DFT results

compound	system	method	remark	isotropic ⁷³Ge hyperfine constant [MHz]	⁷³Ge dipolar hyperfine constant T (A∥ = a_iso + 2T) [MHz]
Ge	Fe substitutional (Fe_{Ge}), at the measured lattice, charge -2, spin 2, about D2d symmetry, nucleus: Ge with 4 Ge at 2.44 to 2.45 Å, 7.99 Å from the atom with the most spin, mean of 4 alike	DD-PBE0 on HSE06 geometries	the isotropic part lacks core polarization	-1.11	-0.05